When neutral antisite lead on the tellurium sublattice (next to 3 K, 1 Pb and 2 Zr) in K₂PbZrTe₄ in P2/m (32-atom supercell, referenced to the pure elements) is calculated with DFT (PBEsol), the energy of formation is 2.64 eV.
We ran DD-r2SCANH on phosphorus replacing sulfur (site 1 of 3) in HfPt₂S₃Se₃ in P3m1 (1-in-12 replacement) (remark: doubtful) and found that its total magnetic moment per cell is 0.500 μB and its highest spin magnetic moment among all atomic sites is 0.069 μB.
When CaPd₄P₂ in P4₂/mnm is calculated with HISS (remark: doubtful: it relaxed to a cell whose proportions differ from the given one's by over 8%), the density of electronic states g(E) within roughly 0.4 eV on either side of the Fermi level is 0.337 states/eV per atom.
We ran LDA (VWN) on the (110) surface of HgTl in Pm-3m (8.0 Å film) and found that its density of electronic states g(E) within roughly 0.2 eV on either side of the Fermi level is 0.538 states/eV per atom.
We ran r2SCAN meta-GGA on a neutral nickel vacancy defect in SrNi₂Al₉ in P6/mmm (24-atom supercell, referenced to the pure elements) and found that its energy of formation is 2.08 eV.
We ran HSE06 hybrid DFT on a neutral sulfur vacancy defect (4-fold site) in Hf₄AuS₈ in I-4m2 (26-atom supercell, referenced to the pure elements) (remark: doubtful: it includes the strain energy of another functional's geometry) and found that its energy of formation is 1.78 eV.
When thortveitite-type Mn₂As₂O₇ is calculated with r2SCAN+rVV10 (remark: not the ground state), the total magnetic moment per atom is 0.91 μ_B/atom.
We ran rev-vdW-DF2 on Ti₂TaGe₆ in C222 and found that its calculated band gap E_g is 0.00 eV.
We ran DFT (PBEsol) on MgMnIn₄S₈ in R3m and found that its calculated band gap E_g is 0.00 eV.
We ran r2SCAN+rVV10 on ZrPtIn₅ in P4/mmm and found that its density of electronic states g(E) within roughly 0.4 eV on either side of the Fermi level is 0.417 states/eV per atom.
We ran DFT (PBEsol) on a neutral indium vacancy defect in Ru₂InSn in P4/mmm (32-atom supercell, referenced to the pure elements) (remark: doubtful) and found that its energy of formation is 3.02 eV.
When selenium replacing tellurium (next to 1 Cu and 2 Pd) in PdCuTe₄ in P2/m (1-in-32 replacement) is calculated with r2SCAN+SOC (remark: doubtful: it includes the strain energy of another functional's geometry), the substitution energy E_sub is 0.05 eV.
We ran vdW-DF on Cd₃Hg₂Se₄Te in P1 and found that its calculated energy separation between the highest filled and lowest empty states is 0.000 eV.
When SrCuInS₃ in P2₁/m is calculated with TASK (remark: doubtful), the electron effective mass is 1.12 m_e.
We ran DFT (PBEsol) on Th₂Pb₂IBr₁₁ in P1 (remark: doubtful) and found that its electron effective mass is 0.91 m_e.
When Zr₄Co₃Rh₃Ni₆ in Fmmm is calculated with DFT (PBEsol), the mean atomic volume is 13.2 Å3/atom.
When the (010) surface of CsLiCdO2 in P-1 (16.9 Å film) is calculated with r2SCAN meta-GGA, the surface formation energy is 0.57 J/m2.
When Y₆AuSe₅ in C2/m is calculated with HSE06 hybrid DFT, the density of electronic states g(E) within roughly 0.4 eV on either side of the Fermi level is 0.286 states/eV per atom.
We ran r2SCAN meta-GGA on a (100) slab of Ba₂Bi in I4/mmm (film 10.4 angstroms in thickness) and found that its density of electronic states g(E) within roughly 0.2 eV on either side of the Fermi level is 0.567 states/eV per atom.
We ran BEEF-vdW on bismuth replacing antimony in Sc₄SbTe₃ in Cmmm (1-in-4 replacement) (remark: doubtful: it includes the strain energy of another functional's geometry) and found that its substitution energy E_sub is 0.74 eV.
We ran HSE06 hybrid DFT on a neutral strontium vacancy defect (site 1 of 2) in Sr₃Ta₂TiO₉ in P-3m1 (45-atom supercell, referenced to the pure elements) (remark: doubtful: it includes the strain energy of another functional's geometry) and found that its energy of formation is 1.13 eV.
We ran HSE12s on the (001) surface of Na2TiO3 in C2/c (10.0 Å film) and found that its calculated minimum vertical band gap is 4.956 eV.
When HfTiN₂ in P6₃/mmc is calculated with r2SCAN meta-GGA, the density of electronic states g(E) within roughly 0.4 eV on either side of the Fermi level is 0.114 states/eV per atom.
When phosphorus replacing tellurium (next to 2 V and 1 Zr) in a sheet of Zr₂VS₄Te₂ (1-in-6 replacement) is calculated with HSE06 hybrid DFT (remark: doubtful: the k-mesh, or the interpolation on it, may be too coarse), the workfunction is 5.81 eV.
We ran r2SCAN meta-GGA on cubic SrSi₂ and found that its calculated energy separation between the highest filled and lowest empty states is 0.000 eV.
When the (11-20) surface of Hf4AuZnC2 in P-6m2 (4.9 Å film) is calculated with r2SCAN meta-GGA, the average nearest-neighbor distance ⟨d_NN⟩ is 2.307 Å, the extent of the slab's atomic coordinates along the surface normal is 3.744 Å and the closest atom–atom distance is 2.121 Å.
When arsenic replacing germanium in Ni₇GeSb₂P₂ in I4/mmm (1-in-4 replacement) is calculated with r2SCAN+SOC, the density of electronic states g(E) within roughly 0.4 eV on either side of the Fermi level is 0.448 states/eV per atom.
We ran r2SCAN+rVV10 on Ni5S5O3 in Cm and found that its density of electronic states g(E) within roughly 0.4 eV on either side of the Fermi level is 0.554 states/eV per atom.
When Gd₂Au₂Sn in P4/mbm is calculated with r2SCAN meta-GGA, the total magnetic moment per atom is 2.90 μ_B/atom.
When a (10-10) slab of Sc₃Ru₂NiSn₃ in P-62m (film 6.4 angstroms in thickness) is calculated with DFT (PBEsol), the density of electronic states g(E) within roughly 0.2 eV on either side of the Fermi level is 0.934 states/eV per atom.
When Sc₅Sb₄Se in I4/m is calculated with r2SCAN meta-GGA, the mean atomic volume is 24.4 Å3/atom.
We ran DFT (PBEsol) on a (100) slab of Pb₃Sn₂SeTe₄ in I4/mmm (film 6.7 angstroms in thickness) and found that its workfunction is 4.24 eV.